DFT results

- near-interface Si dangling-bond defect backed by one Si and two O in SiO2 on Si(001) (model 2), 0.9 Å into the amorphous SiO2 from interface 1, total charge -1, reaction: Si-H + H in a bond of the channel → bare Si + H2: HSE06 (remark: one path at one site in one model; the bonds that change differ from those named; an end point may not be fully relaxed; more than one step, with one saddle converged; the path dips below its end; this method missed its lab check) reverse barrier 0.35 eV
- bixbyite In2O3 (#206), P_In, C2-symmetric In site, charge +2, no free-carrier scattering: PBEsol (partly with r2SCAN force constants) + T-matrix and Boltzmann transport (remark: the same calculation in r2SCAN missed its lab check on dopants that give free carriers; the defect's scattering is probably a little low) threshold defect concentration (lowering the lattice thermal conductivity at 300 K by 10%) 1.2e+19 cm⁻³, threshold defect concentration (lowering the lattice thermal conductivity at 300 K by 50%) 2.2e+20 cm⁻³
- antipolar o-ZrO2 (Pbca) with 6.25% of cation sites occupied by Al and 6.25% by Ta, stress-free, one quasi-random Zr28Al2Ta2O64 cell: r2SCAN+rVV10 volume per cation site 33.00 Å³
- the gas-phase reaction RuO4 + cyclo[NHSiH2NHSiH2] → RuO3(cyclo[NSiH2NHSiH2])(OH), second reactant: a molecular model of a silazane ring of two Si; surface modeled: silicon nitride: r2SCAN-D4//ωB97X-D3(BJ) (remark: not checked against measurements; a structure keeps a stray imaginary mode; spin-contaminated) activation enthalpy at 298 K (from separated reactants, singlet path) 110.9 kJ/mol
- planar-constrained hexagonal h-Al0.75Sc0.25N with 16.7% of the cations replaced by Ga, clamped to the wurtzite phase's (0001) plane at -2% biaxial strain, one quasi-random Al28Sc12Ga8N48 cell: r2SCAN+rVV10 effective coordination number of Al 3.1, mean bond length of Al 1.789 Å, effective coordination number of Ga 3.0, mean bond length of Ga 1.815 Å, effective coordination number of Sc 4.0, mean bond length of Sc 1.999 Å
- electron-attachment-induced fragmentation of vapor-phase TiF3Cl into TiF2Cl⁻ and neutral F: r2SCAN-D4//ωB97X-D3(BJ) (remark: not checked against measurements; a ground state's spin is unsure) thermochemical threshold energy at 0 K 4.67 eV
- the gas-phase dissociative ionization e⁻ + GaH(OH) → GaH + OH⁺ + 2 e⁻: PBE0-D3(BJ)//ωB97X-D3(BJ) (remark: not checked against measurements) thermochemical threshold energy at 0 K 15.87 eV
- a-InZnO (In:Zn = 2:1), O atom (neighbours In at 2.08 Å (which has 6 O), In at 2.10 Å (5 O), In at 2.23 Å (3 O); 2.43 Å from the defect) at an O vacancy holding one H (charge -1; as H on metal; the missing O was bonded to 3 In; nearest metals In at 1.5 Å, In at 2.1 Å, In at 2.4 Å, Zn at 2.4 Å and In at 3.6 Å): LAK on r2SCAN geometries (remark: such values missed their lab check; a learned potential made the glass; it may ionize in a larger cell; metals trap two of the electrons, and in HSE06 such forms are almost never as stable as charge +1; includes a lasting rearrangement of the glass) quadrupole coupling C_Q of ¹⁷O 4.79 MHz, field-gradient asymmetry η 0.28
- gaseous SnCl4⁻, doublet, anion of: tin tetrachloride: ωB97X-D3(BJ) shortest Sn-Cl distance (center to ligand) 2.383 Å, longest Sn-Cl distance (center to ligand) 2.497 Å, smallest Cl-Sn-Cl angle 100 degrees, largest Cl-Sn-Cl angle 149 degrees
- H-covered Si(001)-2×1, reaction GeCl2(g) + H* → GeHCl2* (insertion in a surface bond) at a surface Si atom, 2.36 nm² cell: r2SCAN+rVV10 (remark: not checked against measurements) adsorption energy before reaction (negative if bound) -0.60 eV, reaction energy (from the separated reactants to the product) -1.02 eV
- amorphous InGaZnO4 generated with a cooling rate of 3 K/ps, Zn atom (bonded to 4 O at 1.87 to 2.12 Å), defect-free, quenched sample 5: LAK on r2SCAN geometries (remark: such values missed their lab check; a learned potential made the glass) quadrupole coupling C_Q of ⁶⁷Zn 29.4 MHz
- α-cristobalite SiO2(101) with 4.9 Q3 silanols (single Si-OH) per nm², reaction O-GaEt2* + NH3 → O-GaEt(NH2)* + C2H6 (co-reactant's ligand exchange; following O-H* + GaEt3 → O-GaEt2* + C2H6; the grafted Ga is bonded to one O and one OH of the surface), 1.63 nm² cell: ωB97M-V//r2SCAN+rVV10 (remark: r2SCAN+rVV10 missed its lab check on barriers) activation barrier (from the adsorbed state) 1.37 eV, transition-state energy (relative to the separated reactants) 0.42 eV, reverse barrier (from the adsorbed products) 1.04 eV
- Mo(110) with an adatom, reaction Mo(CO)4* → Mo(CO)4(g) at the added Mo atom (originally bonded to 4 Mo), 1.75 nm² cell: rev-vdW-DF2//r2SCAN+rVV10 (remark: not checked against measurements; a state may be metastable) desorption energy of the etch product 6.10 eV
- amorphous multicomponent oxide with In, Ga and Zn cations in a mole ratio of 1:1:2, O atom (bonded to 2 In and 2 Zn; 3.78 Å from the defect) at interstitial H (charge -1; as a hydroxyl; nearest metals Zn at 2.5 Å, Zn at 2.6 Å, Ga at 2.9 Å, In at 3.4 Å and Ga at 3.5 Å): r2SCAN (remark: such values missed their lab check; a learned potential made the glass; metals trap two of the electrons, and in HSE06 such forms are almost never as stable as charge +1) quadrupole coupling C_Q of ¹⁷O -1.62 MHz, field-gradient asymmetry η 0.52
- amorphous In-Zn oxide (In:Zn = 1:5), O atom (bonded to 4 Zn; 3.20 Å from the defect) at an O vacancy (charge +2; the missing O was bonded to 4 Zn; nearest metals Zn at 1.9 Å, Zn at 2.3 Å, Zn at 2.3 Å, Zn at 2.6 Å and Zn at 3.1 Å): r2SCAN (remark: such values missed their lab check; a learned potential made the glass) quadrupole coupling C_Q of ¹⁷O 3.03 MHz, field-gradient asymmetry η 0.56
- amorphous multicomponent oxide with In, Ga and Zn cations in a mole ratio of 2:1:2, In atom (bonded to 6 O; 3.54 Å from the defect) at an O vacancy holding two H (charge 0; as two H on metals; the missing O was bonded to 2 In, 1 Ga and 1 Zn; nearest metals Zn at 1.9 Å, In at 2.2 Å, Ga at 2.3 Å, In at 2.6 Å and Zn at 3.1 Å): r2SCAN (remark: such values missed their lab check, which had only other elements; a learned potential made the glass; includes a lasting rearrangement of the glass) quadrupole coupling C_Q of ¹¹⁵In 112 MHz, field-gradient asymmetry η 0.16
- RuO4 on H-precovered Ru(0001) at one monolayer, H in fcc hollows, coverage 0.99 per nm², intact: r2SCAN+rVV10 (remark: at best metastable, as a reacted form is lower in r2SCAN+rVV10) net Bader charge on the adsorbate -0.73 e, work function change on adsorption 0.83 eV
- gas-phase reaction BaI2 → BaI + I: a collision-limit estimate on ωB97M(2)//PBE0-D3(BJ) (remark: not checked against measurements) log10 of an upper bound on the high-pressure rate constant in s⁻¹ (200 °C) -23.9, log10 of an upper bound on the high-pressure rate constant in s⁻¹ (300 °C) -17.1, log10 of an upper bound on the high-pressure rate constant in s⁻¹ (400 °C) -12.2
- silyl-transfer reaction TaCl5 + Si2Cl6 → Ta(SiCl3)Cl4 + SiCl4 in the gas phase: ωB97X-D3(BJ) activation entropy at 298 K and 1 bar (from separated reactants, singlet path) -197.0 J/(mol K), zero-point contribution to the activation enthalpy (from separated reactants, singlet path) 2.4 kJ/mol
- gaseous GaF(OH)2⁻, doublet, anion of: fluorodihydroxogallium: ωB97X-D3(BJ) zero-point energy 0.745 eV, lowest harmonic wavenumber 140 cm-1, highest harmonic wavenumber 3881 cm-1
- magnesium-doped Hf0.5Zr0.5O2 in the polar Pca2_1 phase, Mg on 3.12% of cation sites with compensating V_O on 1.56% of O sites, stress-free, one quasi-random Zr16Hf15MgO63 cell: r2SCAN+rVV10 effective coordination number of O 3.4, mean bond length of O 2.134 Å
- a Ge dangling bond (backed by two Ge and one O) near the interface of Al2O3 on Ge(001), 0.2 Å into the Ge from interface 2, the lower (001) face of Ge against Al2O3: HSE06 (remark: one site in one model) net spin moment (charge state -1) 0.00 μB, length of the Ge atom's shortest bond, to O (charge state -1) 1.851 Å, intrinsic atomic orbital (IAO) charge of the Ge atom (charge state -1) 0.53 e
- β-Ga2O3 (C2/m) with Mo on 2.5% of the Ga sites (9.5×10²⁰ cm⁻³), periodic array of neutral dopants, site beside 6 O, at the undoped r2SCAN lattice, no spin-orbit coupling: TASK on r2SCAN geometries (remark: not checked against measurements) calculated mean energy of the second-lowest majority-spin Mo d level in the gap (above the valence band edge) 2.86 eV, calculated bottom of the second-lowest majority-spin Mo d level in the gap (above the valence band edge) 2.85 eV, calculated top of the second-lowest majority-spin Mo d level in the gap (above the valence band edge) 2.88 eV, filling of the second-lowest majority-spin Mo d level in the gap 100 %, share on Mo of the second-lowest majority-spin Mo d level in the gap 79 %
- GaN, P_N-V_N, charge +1, atom: Ga with 2 N at 1.95 to 1.96 Å and 1 P at 2.22 Å, 1.7 Å from the defect: HSE06 ΔSCF on r2SCAN geometries (remark: such values missed their lab check, which had only other elements) core-level Ga 2p binding-energy shift (relative to the perfect crystal) 0.39 eV
- gas-phase reaction HfCl3(NHtBu) → HfCl3(NH2) + Me2C=CH2: PBE0-D3(BJ) (remark: not checked against measurements) reaction enthalpy at 298 K 81.6 kJ/mol, reaction entropy at 298 K and 1 bar 199 J/(mol K)
- second transition state in the aqueous cleavage of the Hf-O bond of Hf(OH)3-OAl(OH)2(H2O) (a cluster model of doped or mixed HfO2) by H2O2 (keeping its O-O bond), 3 further explicit waters, etchant at 1 mol/L, a path on which the metal first binds the new group; at this point: H transfer: B3LYP-D4/C-PCM Hf-O distance (bond to the leaving group) 2.223 Å, magnitude of the imaginary frequency 401 cm-1
- gas-phase NbCl3 fragmenting into NbCl2 and atomic chlorine: r2SCAN-D4//ωB97X-D3(BJ) (remark: not checked against measurements) bond dissociation energy at 0 K 4.39 eV
- amorphous InGaZnO4 with an amorphous SiO2 overlayer, In atom (bonded to 4 O at 2.00 to 2.12 Å; 1.9 Å into the amorphous InGaZnO4 from the interface) in a stack: PBEsol ΔSCF on HSE06 geometries (remark: atoms' shifts narrowly missed their lab check; one small model of the interface) core-level In 3d binding-energy shift (relative to the mean line inside the amorphous InGaZnO4) 0.45 eV, initial-state part of the In 3d shift (relative to the mean line inside the amorphous InGaZnO4) 0.41 eV, final-state (screening) part of the In 3d shift (relative to the mean line inside the amorphous InGaZnO4) 0.04 eV
- ZnO(10-10) (wurtzite, clean surface), C atom (in C2H6N; bonded to 3 H and N; C-N 1.42 Å) of the adsorbed product of the step Hf(NMe2)4 → Hf(NMe2)3* + NMe2*, coverage 0.75 per nm²: r2SCAN ΔSCF on r2SCAN+rVV10 geometries (remark: not checked against measurements; the product may have lower forms) core-level C 1s binding-energy shift (relative to C bonded to 3 H and N in gaseous Hf(NMe2)4) -0.65 eV, initial-state part of the C 1s shift (relative to C bonded to 3 H and N in gaseous Hf(NMe2)4) 0.75 eV, final-state (screening) part of the C 1s shift (relative to C bonded to 3 H and N in gaseous Hf(NMe2)4) -1.40 eV
- Al(N(CH3)2)2F adsorbed on Al-terminated Al3Ta(110): rev-vdW-DF2 (remark: this method missed its lab check) adsorption energy (negative if bound) -3.10 eV, formation energy (against Al(s), CH4(g), NH3(g), HF(g) and H2(g)) -1.13 eV
- atomic Cl adsorbed on Al/Ni-terminated NiAl(110) precovered with 7.5 AlCl per nm², 0.94 nm² cell: optB88-vdW//rev-vdW-DF2 (remark: the same calculation in rev-vdW-DF2 missed its lab check on clean surfaces; the layer rearranges into a higher form than its reference, and a lower one may exist; an adsorbed state may be short-lived) adsorption energy (negative if bound) -2.04 eV, change in adsorption energy from the clean surface (positive if weaker) 1.24 eV
- 180° polarization domain wall on (11-20) in wurtzite-structure MgSe, the armchair inversion boundary, at +3% biaxial strain across the polar axis: HSE06 on r2SCAN+rVV10 geometries (remark: not checked against measurements; small changes of the gap are unreliable) calculated band gap (of a single domain, on the supercell's k-mesh) 3.2 eV, calculated band gap (with the walls, on the supercell's k-mesh) 3.2 eV, valence band edge relative to a single domain's 0.05 eV, conduction band edge relative to a single domain's 0.01 eV